Computed values

a-HfO2 slab with 6.7 surface OH per nm², inhibitor layer of butylphosphonic acid (bound by BuPO3H2 + OH* → PC4H10O3* + H2O), surface cell area 1.19 nm², 0.8 molecules nm⁻² / r²SCAN+rVV10 (remark: one patch of a glass that a learned potential made; sensitive to the site; some protons have moved) / mean O-Hf bond length to the surface 2.04 Å / mean Bader charge summed over the atoms of a molecule's largest adsorbed fragment -1.45 e / change in surface dipole moment per simulation cell from the uninhibited surface (positive when its positive end faces outward) 0.02 e Å